Computed values

When TlMnGaF6 (P312) is calculated with r²SCAN+U, the density of states effective mass for electrons is 0.35 m₀, the conduction-band effective DOS at 300 K is 5.2e+18 cm⁻³, the ΔE to next CB (same spin) is 2.26 eV, the energy separation to the opposite-spin conduction band minimum is 0.25 eV, the mh* is 8.8 m₀ and the hole DOS effective mass is 6.3 m₀.
We ran r²SCAN+rVV10 on 4H-SnSe2 and found that its density of states effective mass for electrons is 0.70 m₀, its conduction-band effective DOS at 300 K is 1.5e+19 cm⁻³, its ΔE to next CB is 0.40 eV, its mh* is 1.4 m₀, its hole DOS effective mass is 6.2 m₀ and its Nv at 300 K is 3.9e+20 cm⁻³.
We ran r2SCAN on SrGeF6 (R-3m) and found that its density of states effective mass for electrons is 0.59 m₀, its conduction-band effective DOS at 300 K is 1.1e+19 cm⁻³, its ΔE to next CB is 4.13 eV, its mh* is 2.9 m₀, its hole DOS effective mass is 3.4 m₀ and its Nv at 300 K is 1.6e+20 cm⁻³.
We ran r²SCAN+U on ZnNi2O4 (P1) and found that its density of states effective mass for electrons is 1.4 m₀, its conduction-band effective DOS at 300 K is 4.1e+19 cm⁻³, its ΔE to next CB (same spin) is 0.06 eV, its energy separation to the opposite-spin conduction band minimum is 0.53 eV, its mh* is 3.5 m₀ and its hole DOS effective mass is 2.3 m₀.